DFT results

1. MoSeTe, 2D sheet: DFT (LDA) mean 2D Young's modulus 105.9 N/m
2. WSe2, 2D sheet: Stillinger-Weber (force field) mean 2D Young's modulus 125.8 N/m
3. ordered SnS0.5Se0.5, 2D sheet: DFT-PBEsol mean 2D Young's modulus 37.50 N/m
4. ordered W0.5Mo0.5Se2, 2D sheet: DFT-PBE mean 2D Young's modulus 109.3 N/m
5. SnS2, 2D sheet: DFT-PBEsol mean 2D Young's modulus 70.20 N/m
6. TaTe2, 2D sheet: SevenNet-l3i5 (machine-learned potential) mean 2D Young's modulus 33.21 N/m
7. ordered In0.5Ga0.5S, 2D sheet: PET-OMat-S (machine-learned potential) mean 2D Young's modulus 54.54 N/m
8. ordered W0.5Mo0.5Te2, 2D sheet: DFT-PBE mean 2D Young's modulus 81.36 N/m
9. Sb2S3, 2D sheet: PET-OMAD-S (machine-learned potential) mean 2D Young's modulus 50.96 N/m
10. ordered CdS0.5Se0.5, 2D sheet: DFT-PBEsol (remark: doubtful) mean 2D Young's modulus 64.55 N/m
11. Si, 2D sheet: GFN1-xTB (tight binding) mean 2D Young's modulus 56.98 N/m
12. GeSb2Te4, 2D sheet: DFT-PBE mean 2D Young's modulus 84.70 N/m
13. Tl2S, 2D sheet: DFT (LDA) mean 2D Young's modulus 14.39 N/m
14. ordered Sn0.5Ge0.5O, 2D sheet: PET-OMAD-S (machine-learned potential) (remark: doubtful: it relaxed to a cell whose proportions differ from the given one's by over 8%) mean 2D Young's modulus 42.02 N/m
15. Bi2Te3, 2D sheet: revPBE mean 2D Young's modulus 52.09 N/m
16. CdZnF4, sheet: DFT-PBE mean 2D Young's modulus 40.92 N/m
17. AgSbBr4, 2D sheet: AM05 mean 2D Young's modulus 12.43 N/m
18. HfZr2Se6, 2D sheet: CHGNet 0.3.0 (machine-learned potential) mean 2D Young's modulus 25.50 N/m
19. WSSe, 2D sheet: Stillinger-Weber (force field) mean 2D Young's modulus 122.0 N/m
20. ordered PbS0.5Se0.5, 2D sheet: DFT-PBE mean 2D Young's modulus 37.55 N/m
21. InS, 2D sheet: PET-OMat-S (machine-learned potential) mean 2D Young's modulus 25.00 N/m
22. GeSSe, 2D sheet: DFT-PBEsol (remark: doubtful) mean 2D Young's modulus 22.53 N/m
23. CrGaS2Br2, sheet: MACE-MPA-0 (machine-learned potential) mean 2D Young's modulus 56.85 N/m
24. MoSSe, 2D sheet: MACE-MPA-0 (machine-learned potential) mean 2D Young's modulus 130.9 N/m
25. MoSe2, 2D sheet: DFT-PBE mean 2D Young's modulus 103.6 N/m
26. SnSe2, 2D sheet: PBE+D3(BJ) mean 2D Young's modulus 59.67 N/m
27. PtSe2, 2D sheet: DFT (r2SCAN) mean 2D Young's modulus 74.76 N/m
28. CdI2, 2D sheet: SevenNet-l3i5 (machine-learned potential) mean 2D Young's modulus 16.18 N/m
29. ordered GaSe0.5S0.5, 2D sheet: PBE+D3(BJ) mean 2D Young's modulus 74.15 N/m
30. HfSSe, 2D sheet: DFT (LDA) mean 2D Young's modulus 77.41 N/m
31. SnSe, 2D sheet: PET-OMAD-S (machine-learned potential) mean 2D Young's modulus 37.27 N/m
32. PbS, 2D sheet: DFT-PBE mean 2D Young's modulus 50.56 N/m